When Ag at the (21-31) twin boundary in hcp Ru (one solute atom per 0.93 nm²) is calculated with RPBE (remark: only its sign in r2SCAN was checked against measurements), the ΔW_sep per solute atom (Rice-Wang), solute at the most stable site of either fracture surface, negative for embrittlement is -1.68 eV.

When Ni at the coincidence interface of Rh(111) with Ta-terminated WC-type TaN(0001) (one solute atom per 1.00 nm², matched at 16:13 surface cells, rotated by 13.9°, TaN strained by 1.5% and 1.5%) is calculated with r2SCAN (remark: this method missed its lab check; an idealized interface, with no sites tried inside the TaN; the host has moments that may be an artifact; the conductor would break within itself first), the change in ideal work of separation per segregant atom, Rice-Wang thermodynamic model, segregant on the TaN fracture surface (negative if embrittling) is -0.30 eV and the change in interfacial work of separation ΔW_sep per area, solute on the TaN side after fracture is -0.05 J/m^2.

When titanium at the Σ5 (210)[001] symmetric tilt grain boundary in bcc tungsten (one solute atom per 0.90 nm²) is calculated with r2SCAN (remark: only its sign was checked against measurements), the ΔW_sep per solute atom (Rice-Wang), solute at the most stable site of either fracture surface, negative for embrittlement is -0.69 eV and the ΔW_sep per unit area with the solute on its preferred fracture surface, at the most stable site is -0.12 J/m^2.

We ran PBEsol on Mo at the coincidence interface of Cu(111) with N-terminated TiN(111) (one solute atom per 0.66 nm², matched at 4:3 surface cells, rotated by 30°, TiN strained by -2.4% and -2.4%) (remark: the same calculation in r2SCAN missed its lab check; an idealized interface, with no sites tried inside the TiN; the two sides sheared, so it depends on the coverage) and found that its change in ideal work of separation per segregant atom, Rice-Wang thermodynamic model, segregant on the TiN fracture surface (negative if embrittling) is -1.26 eV.

When gallium at the [1-10] tilt Σ3 (112) symmetric coincidence-site-lattice grain boundary in BCC Mo (one solute atom per 0.73 nm²) is calculated with RPBE (remark: only its sign in r2SCAN was checked against measurements), the ΔW_sep per solute atom (Rice-Wang), solute at the most stable site of either fracture surface, negative for embrittlement is -1.18 eV.

We ran r2SCAN on Zn_Al at the Σ3 (111)[1-10] STGB in CsCl-type NiAl (one solute atom per 0.57 nm²) (remark: not checked against measurements; the fracture surfaces are metastable) and found that its ΔW_sep per solute atom (Rice-Wang), solute at the most stable site of either fracture surface, negative for embrittlement is -0.35 eV, its ΔW_sep per unit area with the solute on its preferred fracture surface, at the most stable site is -0.10 J/m^2 and its solute segregation energy to the free surface of NiAl, substitutional bulk reference, most favourable site on either fracture surface (negative favours segregation) is -0.34 eV.

We ran r2SCAN on Ru at the fcc Cu Σ7 (321)[-111] symmetric tilt GB (one solute atom per 0.96 nm²) (remark: only its sign was checked against measurements) and found that its ΔW_sep per solute atom (Rice-Wang), solute at the most stable site of either fracture surface, negative for embrittlement is 0.11 eV and its ΔW_sep per unit area with the solute on its preferred fracture surface, at the most stable site is 0.02 J/m^2.

We ran r2SCAN on Cl substitution for Ru at the coincidence-lattice interface between RuAl(110) and O-terminated α-quartz SiO2(0001) (one solute atom per 1.26 nm², matched at 10:6 surface cells, rotated by 0°, SiO2 strained by 1.1% and -1%) (remark: this method missed its lab check; an idealized interface, with no sites tried inside the SiO2; the partner has distorted; the host has moments that may be an artifact; the interface was relaxed in a higher electronic state; the conductor would break within itself first; the fracture surfaces are metastable; the bare oxygen-rich face may have a lower form) and found that its change in ideal work of separation per segregant atom, Rice-Wang thermodynamic model, segregant on the RuAl fracture surface (negative if embrittling) is -0.07 eV and its change in interfacial work of separation ΔW_sep per area, solute on the RuAl side after fracture is -0.01 J/m^2.

We ran RPBE on Cl at the coincidence interface of Ru(0001) with N-terminated WC-type TaN(0001) (one solute atom per 1.01 nm², matched at 16:13 surface cells, rotated by 13.9°, TaN strained by 2.2% and 2.2%) (remark: the same calculation in r2SCAN missed its lab check; an idealized interface, with no sites tried inside the TaN; the fracture surfaces are metastable) and found that its change in ideal work of separation per segregant atom, Rice-Wang thermodynamic model, segregant on the TaN fracture surface (negative if embrittling) is -5.18 eV.

We ran PBEsol on Ag at the Ir(111)/TiN(111) coincidence interface with Ti-terminated TiN (one solute atom per 1.02 nm², matched at 16:13 surface cells, rotated by 13.9°, TiN strained by 0.8% and 0.8%) (remark: the same calculation in r2SCAN missed its lab check; an idealized interface, with no sites tried inside the TiN; the conductor would break within itself first) and found that its change in ideal work of separation per segregant atom, Rice-Wang thermodynamic model, segregant on the TiN fracture surface (negative if embrittling) is -1.32 eV.

We ran r2SCAN on Rh solute at the CSL-matched Cu(111)‖Ru(0001) interface (one solute atom per 0.72 nm², matched at 13:12 surface cells, rotated by 16.1°, Ru strained by -2.7% and -2.7%) (remark: this method missed its lab check; an idealized interface, with no sites tried inside the Ru; the conductor would break within itself first) and found that its Rice-Wang change in work of separation per solute atom, solute on the Cu fracture surface (negative if embrittling) is 0.14 eV and its W_sep(segregated) − W_sep(clean), solute on the Cu free surface is 0.03 J/m^2.

When Cu in place of Si at the coincidence heterointerface of tetragonal MoSi2(110) and pure Ti(0001) (one solute atom per 0.71 nm², matched at 4:9 surface cells, rotated by 0.1°, Ti strained by 2.8% and 2.5%) is calculated with RPBE (remark: the same calculation in r2SCAN missed its lab check; an idealized interface, with no sites tried inside the Ti; a lower structure may exist; a lower, rearranged form isn't counted; the conductor would break within itself first), the change in ideal work of separation per segregant atom, Rice-Wang thermodynamic model, segregant on the MoSi2 fracture surface (negative if embrittling) is -0.96 eV.

We ran PBEsol on B at the Rh/β-Si3N4 coincidence phase boundary, (111) plane of Rh against (0001) plane of β-Si3N4 (one solute atom per 1.56 nm², matched at 25:3 surface cells, rotated by 30°, Si3N4 strained by 2% and 2%) (remark: the same calculation in r2SCAN missed its lab check; an idealized interface, with no sites tried inside the Si3N4; the fracture surfaces are metastable; includes a transfer of charge that parted faces wouldn't have) and found that its change in ideal work of separation per segregant atom, Rice-Wang thermodynamic model, segregant on the Si3N4 fracture surface (negative if embrittling) is 0.33 eV.

When Nb segregant at the Ta-terminated Cu(111)/WC-type TaN(0001) coincidence interface (one solute atom per 0.66 nm², matched at 4:3 surface cells, rotated by 30°, TaN strained by -0.6% and -0.6%) is calculated with RPBE (remark: the same calculation in r2SCAN missed its lab check; an idealized interface, with no sites tried inside the TaN; the conductor would break within itself first), the change in ideal work of separation per segregant atom, Rice-Wang thermodynamic model, segregant on the TaN fracture surface (negative if embrittling) is 0.48 eV.

We ran r2SCAN on Y at the Cu/SiO2 coincidence phase boundary, (111) plane of Cu against the O-terminated (0001) plane of α-quartz SiO2 (one solute atom per 0.66 nm², matched at 4:1 surface cells, rotated by 0°, SiO2 strained by 2.8% and 2.8%) (remark: this method missed its lab check; an idealized interface, with no sites tried inside the SiO2; may depend strongly on the coverage; the conductor would break within itself first; the bare oxygen-rich face may have a lower form) and found that its Rice-Wang change in work of separation per solute atom, solute on the Cu fracture surface (negative if embrittling) is 3.26 eV and its W_sep(segregated) − W_sep(clean), solute on the Cu free surface is 0.79 J/m^2.

When Co substitution for Al at the coincidence-lattice interface between RhAl(110) and O-terminated α-quartz SiO2(0001) (one solute atom per 1.25 nm², matched at 10:6 surface cells, rotated by 0°, SiO2 strained by 0.9% and -1.1%) is calculated with PBEsol (remark: the same calculation in r2SCAN missed its lab check; an idealized interface, with no sites tried inside the SiO2; the partner has distorted; the conductor would break within itself first; the fracture surfaces are metastable; the bare oxygen-rich face may have a lower form), the change in ideal work of separation per segregant atom, Rice-Wang thermodynamic model, segregant on the RhAl fracture surface (negative if embrittling) is -0.56 eV.